First-principles data

Crystal, System, Method, Remark, Long-range Em from the lowest-energy site in the +2 charge state [eV]
"low-density a-InGaZnO4 containing one V_O, ρ = 5.24 g cm⁻³", "simulation cell of 168 atoms, sample ID 6", HSE06, a learned potential made the glass; not checked against measurements; corrected for the glass's own relaxation, 1.87